First-principles data

At the HSE06 level, triclinic K$_2$MgSi$_3$O$_8$ in #1 shows a calculated electronic band gap of 6.23 eV.
At the HSE06 level, C20H28Ag2N4O10S2 in P-1 shows a calculated electronic band gap of 3.66 eV.
According to HSE06, orthorhombic CuBSeS in #24 has a calculated electronic band gap of 2.58 eV.
According to HSE06, monoclinic Ba$_3$Ti$_4$Ta$_4$O$_{21}$ in #15 has a calculated electronic band gap of 3.80 eV.
According to HSE06, RaMgPH in P3m1 has a calculated electronic band gap of 2.66 eV.
According to HSE06, triclinic C$_{13}$H$_{19}$NO$_3$ in #2 has a calculated electronic band gap of 4.14 eV.
According to HSE06, orthorhombic BaCaSi in #62 has a calculated electronic band gap of 0.66 eV.
According to r2SCAN, tetragonal YCo$_2$NiB in #123 has a calculated electronic band gap of 0.00 eV.
According to r2SCAN, rhombohedral Y$_5$CN$_4$ in #166 has a calculated electronic band gap of 0.00 eV.
According to HSE06, monoclinic Sr$_2$CaMgSe$_4$ in #10 has a calculated electronic band gap of 3.04 eV.
According to r2SCAN+U+rVV10, trigonal Fe$_2$SnBr$_6$Cl$_2$ in #147 has a calculated electronic band gap of 1.51 eV.
At the HSE06 level, tetragonal NiFeSe$_2$ in #115 shows a calculated electronic band gap of 1.03 eV.
At the r2SCAN level, BaIrZn2In in P4/mmm shows a calculated electronic band gap of 0.00 eV.
At the r2SCAN level, Tl2AgNp3O12 in R-3m shows a calculated electronic band gap of 0.92 eV.
According to HSE06, monoclinic Na$_2$CdPuS$_4$ in #10 has a calculated electronic band gap of 1.58 eV.
According to HSE06, monoclinic Ag$_5$BiSe$_5$ in #12 has a calculated electronic band gap of 0.00 eV.